[r2SCAN+U] double perovskite Sr2NiMoO6 in I4/m: density = 5.80 g/cm³, energy above competing phases = -21 meV/atom
[PBE] DyPdGe2 in Immm: density = 8.77 g/cm³, energy above competing phases = -2 meV/atom, states at Fermi level = 0.38 per eV per atom
[r2SCAN] FeCo2Ni2Al3 in Pn-3m: density = 6.58 g/cm³, energy above competing phases = 38 meV/atom, cohesive energy = 4.77 eV/atom, states at Fermi level = 0.21 per eV per atom
[PBE] Li4BO2I3 in P1: density = 2.81 g/cm³, energy above competing phases = 55 meV/atom, cohesive energy = 3.93 eV/atom